First-principles data

Sc3GaO6 (space group R3) (on the lattice of In3GaO6) was studied in PBE, where its mean NN distance equals 2.073 angstrom and its mean bond length between the Sc site and its 6 nearest neighbours equals 2.190 angstrom.
Mg3Zn5O8 (space group Pm) (strained +1.5% in shear between [001] and [010]) was studied in PBE, where its mean NN distance equals 1.992 angstrom, its d_min(O–first shell) equals 1.981 angstrom and its first-shell O bond distance (max.) equals 2.022 angstrom.
Within rev-vdW-DF2, HfMoS2Te2 (space group P3m1) (biaxially strained by +1.6% in the (0001) plane, cell otherwise fixed) is found to have a mean NN distance of 2.608 angstrom, a d_min(Hf–first shell) of 2.507 angstrom and a first-shell Hf bond distance (max.) of 2.507 angstrom.
Within PBE, a 2D slab of GeBi2SeTe3 is found to have a mean NN distance of 2.987 angstrom, a vertical distance between the top and bottom atoms of 11.21 angstrom, an a-axis length of 4.276 angstrom and a mean bond length between the Bi site and its 6 nearest neighbours of 3.160 angstrom.
Cd3PSb (space group Pmm2) (biaxially strained by +1% in the (001) plane, cell otherwise fixed) was studied in PBEsol, where its mean NN distance equals 2.728 angstrom, its d_min(Cd–first shell) equals 2.667 angstrom and its first-shell Cd bond distance (max.) equals 3.512 angstrom.
Within PBE, Pd2GeSi (space group Pmc2_1) (strained +0.75% in shear between [001] and [010]) is found to have a mean NN distance of 2.482 angstrom, a d_min(Ge–first shell) of 2.514 angstrom and a first-shell Ge bond distance (max.) of 2.897 angstrom.
Within PBEsol, InAl2P3 (space group P3m1) (biaxially strained by -3.6% in the (0001) plane, cell otherwise fixed) is found to have a mean NN distance of 2.344 angstrom, a d_min(Al–first shell) of 2.312 angstrom and a first-shell Al bond distance (max.) of 2.337 angstrom.
Within PBEsol, InGa2PSb2 (space group P3m1) (using the InGa2PAs2 cell parameters) is found to have a mean NN distance of 2.424 angstrom and a mean bond length between the Sb site and its 4 nearest neighbours of 2.566 angstrom.
PbSnS2 (space group R-3m) (using the PbSnSe2 cell parameters) was studied in PBEsol, where its mean NN distance equals 2.998 angstrom and its mean bond length between the S site and its 6 nearest neighbours equals 3.013 angstrom.
Y3AlSi6N8O6 (space group Cm) (on the lattice of Y3ScSi6N8O6) was studied in PBEsol, where its mean NN distance equals 1.764 angstrom and its mean bond length between the Al site and its 9 nearest neighbours equals 2.443 angstrom.
Within PBEsol, a 2D slab of InGaSeTe (+1.2% equibiaxial in-plane strain) is found to have a mean NN distance of 2.630 angstrom, a vertical distance between the top and bottom atoms of 5.155 angstrom, a d_min(In–first shell) of 2.605 angstrom and a first-shell In bond distance (max.) of 2.788 angstrom.
Within r²SCAN, Zr10AlPb6Sn (space group P-31m) (uniaxial ε_[11-20] = +2.25%, ε_⊥ = 0) is found to have a mean NN distance of 2.945 angstrom, a d_min(Pb–first shell) of 3.048 angstrom and a first-shell Pb bond distance (max.) of 3.832 angstrom.
tausonite (SrTiO3) (uniaxial ε_[001] = +1.5%, ε_⊥ = 0) was studied in PBE, where its mean NN distance equals 2.140 angstrom, its d_min(Sr–first shell) equals 2.787 angstrom and its first-shell Sr bond distance (max.) equals 2.808 angstrom.
VNiSi (space group F-43m) (using the TaNiSi cell parameters) was studied in PBEsol, where its mean NN distance equals 2.430 angstrom and its mean bond length between the V site and its 4 nearest neighbours equals 2.430 angstrom.
A 2D slab of Sc3In2GaSe6Te3 was studied in PBEsol (remark: doubtful), where its mean NN distance equals 2.691 angstrom and its vertical distance between the top and bottom atoms equals 6.498 angstrom.
Fe2RuPd2Ni3 (space group Pmm2) (+1.5% biaxial strain in the (010) plane, other dimensions held) was studied in PBE, where its mean NN distance equals 2.572 angstrom, its d_min(Ni–first shell) equals 2.514 angstrom and its first-shell Ni bond distance (max.) equals 2.684 angstrom.